Computed values

With rev-vdW-DF2, we obtain for the reaction CH3CH2CH2CH2* → CH3CH2CH2CH* + H* on Si-terminated hexagonal MoSi2(10-11) a d(C–H) at the transition state for the bond being cleaved of 1.66 angstrom, a ν‡ (magnitude of the imaginary frequency, fixed slab) of 898 cm-1, a net atomic Bader charges summed over the adsorbate in the transition state of -0.99 e and a ΔE$_{ZPE}$‡ for the forward reaction of -0.16 eV.
With rev-vdW-DF2, we obtain for the reaction CH2NH2* → CHNH2* + H* on Al/Ni-terminated NiAl(110) a d(C–H) at the transition state for the bond being cleaved of 1.76 angstrom, a ν‡ (magnitude of the imaginary frequency, fixed slab) of 762 cm-1, a net atomic Bader charges summed over the adsorbate in the transition state of -1.03 e and a ΔE$_{ZPE}$‡ for the forward reaction of -0.14 eV.
With rev-vdW-DF2, we obtain for the reaction CH2N* → HCN* + H* on Si-terminated ZrSi2(021) (axes c < a < b) a d(C–H) at the transition state for the bond being cleaved of 1.67 angstrom, a ν‡ (magnitude of the imaginary frequency, fixed slab) of 998 cm-1, a net atomic Bader charges summed over the adsorbate in the transition state of -2.26 e and a ΔE$_{ZPE}$‡ for the forward reaction of -0.15 eV.
Calculations on the reaction cyclo[C(CH2CH3)CH2CH2CHCH]* → EtCpH* + H* on Al-terminated RuAl(100) (EtCpH: 1-ethylcyclopentadiene) with rev-vdW-DF2 yield a d(C–H) at the transition state for the bond being cleaved of 1.52 angstrom, a ν‡ (magnitude of the imaginary frequency, fixed slab) of 1255 cm-1, a net atomic Bader charges summed over the adsorbate in the transition state of -1.38 e and a ΔE$_{ZPE}$‡ for the forward reaction of -0.18 eV.
With rev-vdW-DF2, we obtain for the surface step CH3CH2C(O)CHCHCHC* + O* → CH3CH2C(O)CHCCHC* + OH* on the (0001) face of ruthenium a d(C–H) at the transition state for the bond being cleaved of 1.47 angstrom, a H–O distance in the transition state, forming bond of 1.24 angstrom, a ν‡ (magnitude of the imaginary frequency, fixed slab) of 1467 cm-1, a net atomic Bader charges summed over the adsorbate in the transition state of -1.76 e and a ΔE$_{ZPE}$‡ for the forward reaction of -0.14 eV.
Calculations on the reaction CH3N(CH3)CH2CHN(CH3)CH3* → CH3N(CH3)CH2CN(CH3)CH3* + H* on Ni(111) with rev-vdW-DF2 yield a d(C–H) at the transition state for the bond being cleaved of 1.68 angstrom, a ν‡ (magnitude of the imaginary frequency, fixed slab) of 840 cm-1, a net atomic Bader charges summed over the adsorbate in the transition state of -0.26 e and a ΔE$_{ZPE}$‡ for the forward reaction of -0.16 eV.
Calculations on CH$_3$C(C)CH$_2$* → CH$_3$C(C)CH* + H* on Ir(111) with rev-vdW-DF2 yield a d(C–H) at the transition state for the bond being cleaved of 1.46 angstrom, a ν‡ (magnitude of the imaginary frequency, fixed slab) of 752 cm-1, a net atomic Bader charges summed over the adsorbate in the transition state of -0.37 e and a ΔE$_{ZPE}$‡ for the forward reaction of -0.13 eV.
Calculations on surface decomposition of (CH$_3$)$_3$CN* to CH$_3$C(CH$_2$)(CH$_3$)N* + H* on the Si termination of Mo$_3$Si(110) with rev-vdW-DF2 yield a d(C–H) at the transition state for the bond being cleaved of 1.63 angstrom, a ν‡ (magnitude of the imaginary frequency, fixed slab) of 711 cm-1, a net atomic Bader charges summed over the adsorbate in the transition state of -1.60 e and a ΔE$_{ZPE}$‡ for the forward reaction of -0.16 eV.
Calculations on the reaction Ni(acac)2* → Ni(CH3C(O)CHC(CH2)O)(acac)* + H* on Si-terminated NiSi2(111) (acac: acetylacetonate) with rev-vdW-DF2 (remark: a lower path, on which other bonds change too, may exist; the barrier may be too low, as DFT didn't follow the whole path) yield a d(C–H) at the transition state for the bond being cleaved of 1.74 angstrom, a ν‡ (magnitude of the imaginary frequency, fixed slab) of 499 cm-1, a net atomic Bader charges summed over the adsorbate in the transition state of -2.34 e and a ΔE$_{ZPE}$‡ for the forward reaction of -0.16 eV.
With rev-vdW-DF2, we obtain for the surface dissociation step CH$_3$CCHCCH$_2$* + * → CH$_2$CCHCCH$_2$* + H* on Al/Rh-terminated RhAl(110) a d(C–H) at the transition state for the bond being cleaved of 1.62 angstrom, a ν‡ (magnitude of the imaginary frequency, fixed slab) of 787 cm-1, a net atomic Bader charges summed over the adsorbate in the transition state of -1.58 e and a ΔE$_{ZPE}$‡ for the forward reaction of -0.11 eV.
With rev-vdW-DF2, we obtain for the reaction Rh(CH2CHCHCH2)(Cp)* + O* → Rh(CH2CHCHCH)(Cp)* + OH* on Rh(111) a d(C–H) at the transition state for the bond being cleaved of 1.31 angstrom, a H–O distance in the transition state, forming bond of 1.39 angstrom, a ν‡ (magnitude of the imaginary frequency, fixed slab) of 1266 cm-1, a net atomic Bader charges summed over the adsorbate in the transition state of -0.76 e and a ΔE$_{ZPE}$‡ for the forward reaction of -0.22 eV.
With rev-vdW-DF2, we obtain for CH* → C* + H* on Co/Si-terminated CoSi(100) a d(C–H) at the transition state for the bond being cleaved of 1.77 angstrom, a ν‡ (magnitude of the imaginary frequency, fixed slab) of 1017 cm-1, a net atomic Bader charges summed over the adsorbate in the transition state of -1.83 e and a ΔE$_{ZPE}$‡ for the forward reaction of -0.19 eV.